{"compound": "SnSi2O6", "space_group": "C2", "method": "r2SCAN+D3(BJ)", "remark": "doubtful: it includes the strain energy of another functional's geometry", "E_mix (ref. SiO2 and SnO2, both P3221) [meV/atom]": 3.203}